Simulation summary

pyrite-type palladium diarsenide was studied in r2SCAN, where its share of sunlight that a flat surface absorbs equals 42 %, its plasmonic quality −ε1/ε2 at 633 nm equals 0.00, its reflectance at 633 nm equals 58 %, its transmittance of daylight through a film 10 nm thick equals 13 %, its contrast of the reflectance between polarisations at 633 nm equals 0 points and its mean ε2 of the transitions between bands from 800 to 2500 nm equals 29.3.

Within r2SCAN+rVV10, orthorhombic SiSeS (Pna21) is found to have a bulk modulus of 30 GPa.

hexagonal Zr2NbMoC4 (P-6m2) was studied in r2SCAN, where its net moment equals 0.00 μB/atom.

triclinic Nb2Se3Cl4 (P1) was studied in r2SCAN+rVV10, where its density equals 4.14 g/cm³, its energy above competing phases equals 22 meV/atom and its cohesive energy equals 4.24 eV/atom.